First-principles data

Task: estimate the HSE06 on r2SCAN geometries result for an O atom (bonded to 2 In, 1 Ga and 1 Zn at 1.89 to 2.64 Å) in amorphous InGaZnO_x (In/Ga/Zn molar ratio 1/2/1) (no defects, quench #4) (remark: such values missed their lab check; a learned potential made the glass).
Answer: quadrupole coupling C_Q of ¹⁷O 5.20 MHz